{"compound": "Ta2Si", "space_group": "I4/mcm, tetragonal", "system": "point defect Zn_Si, 1 in 8", "method": "AM05", "density of states within about 0.4 eV of the Fermi energy [states/eV per atom]": 0.586}
{"compound": "(100) AlAgS2 surface", "space_group": "Pna21, orthorhombic", "system": "6.6 Å film", "method": "PBEsol", "ionization potential (IP) [eV]": 5.51}
{"compound": "Mg2CuAl", "space_group": "P63/mmc", "method": "PET-OMat-S (machine-learned potential)", "elastic stiffness c44 [GPa]": 39.20, "Poisson's ratio (Voigt–Reuss–Hill average)": 0.249, "longitudinal wave velocity of the polycrystalline aggregate [km/s]": 6.023, "transverse elastic wave velocity in the polycrystal [km/s]": 3.483, "elastic Debye temperature θD [K]": 442.9}
{"compound": "ScCoBN", "space_group": "P4/nmm", "method": "optB86b-vdW", "density of states within about 0.4 eV of the Fermi energy [states/eV per atom]": 0.372}
{"compound": "YZnNiGe2", "space_group": "I-4m2", "system": "(100) surface, 6.0 Å film", "method": "LDA", "remark": "doubtful: it includes the strain energy of another functional's geometry", "E_surf [J m⁻²]": 1.54}
{"compound": "Nb2NiS4Se2", "system": "nanosheet", "method": "r²SCAN", "lattice constant a [Å]": 3.336, "unit-cell edge length b [Å]": 17.97, "thickness between the outermost atoms [Å]": 3.406}
{"compound": "Al5InSb5As", "space_group": "Pm, monoclinic", "method": "r²SCAN", "average bond length from Sb to its 4 closest atoms [Å]": 2.689, "average bond length from As to its 4 closest atoms [Å]": 2.577}
{"compound": "(001) B20 MnSi surface", "space_group": "P213, cubic", "system": "8.9 Å film", "method": "PBEsol", "calculated bandgap energy [eV]": 0.00, "measured": "bulk MnSi (P213): band gap 0 eV (a metal, no gap)"}